Simulation summary

Within r²SCAN+rVV10, the reaction O-H* + MoCl5 → O-MoCl4* + HCl at a full inhibitor layer of hexafluoroacetylacetone (enol) (bound by Hhfac + OH* → C5HO2F6* + H2O; 2.7 per nm²), less one molecule per cell, on a-Al₂O₃ slab with 7.2 surface OH per nm² (1.11 nm² surface unit cell) (remark: one patch of a glass that a learned potential made; the slab has a lower form) is found to have a reacting H-Cl distance at the transition state of 1.50 Å, a reacting Mo-O distance at the transition state of 1.84 Å, a reacting O-H distance at the transition state (shortest of 3) of 0.98 Å, a reacting O-H distance at the transition state (longest of 3) of 2.08 Å and a reacting Mo-Cl distance at the transition state of 2.68 Å.

The reaction O-H* + HfCl4 → O-HfCl3* + HCl at a full inhibitor layer of 1,3-dimethylimidazol-2-ylidene (bound by IMe + H* → C5H9N2*; 0.7 per nm²) on a-SiO₂ slab with 4.1 surface OH per nm² (1.45 nm² surface unit cell) was studied in r²SCAN+rVV10 (remark: one patch of a glass that a learned potential made; the slab has a lower form), where its reacting H-Cl distance at the transition state equals 1.39 Å, its reacting Hf-O distance at the transition state equals 2.03 Å, its reacting O-H distance at the transition state equals 1.46 Å and its reacting Hf-Cl distance at the transition state equals 2.93 Å.

Within r²SCAN+rVV10, the reaction N-H* + WCl5 → N-WCl4* + HCl at a full inhibitor layer of acetic acid (bound by AcOH + NH2* → C2H3O2* + NH3; 4.3 per nm²) on amorphous Si3N4 with 4.3 NH2 and 4.3 NH per nm² (1.16 nm² cell) (remark: one patch of a glass that a learned potential made; the slab has a lower form) is found to have a reacting H-Cl distance at the transition state of 1.46 Å, a reacting W-N distance at the transition state of 1.98 Å, a reacting N-H distance at the transition state of 1.50 Å and a reacting W-Cl distance at the transition state of 2.59 Å.

Within r²SCAN+rVV10, the reaction O-H* + MoCl5 → O-MoCl4* + HCl at a full inhibitor layer of aniline (bound by aniline + OH* → C6H6N* + H2O; 4.2 per nm²) on OH-covered Cu₂O(100) (5.6 bridging OH per nm²), a model for native Cu oxide (1.43 nm² surface unit cell) is found to have a reacting H-Cl distance at the transition state of 1.38 Å, a reacting Mo-O distance at the transition state of 1.85 Å, a reacting O-H distance at the transition state of 1.51 Å and a reacting Mo-Cl distance at the transition state of 2.74 Å.

Within r²SCAN+rVV10, the reaction O-H* + HfCl4 → O-HfCl3* + HCl at a full inhibitor layer of trimethoxy(propyl)silane (bound by Si(nPr)(OMe)3 + H* → SiC5H13O2* + CH4O; 2.0 per nm²), less one molecule per cell, on a-TiO₂ slab with 4.1 surface OH per nm² (1.46 nm² surface unit cell) (remark: an unconfirmed saddle; one patch of a glass that a learned potential made) is found to have a reacting H-Cl distance at the transition state of 1.44 Å, a reacting Hf-O distance at the transition state of 2.20 Å, a reacting O-H distance at the transition state of 1.39 Å and a reacting Hf-Cl distance at the transition state of 4.06 Å.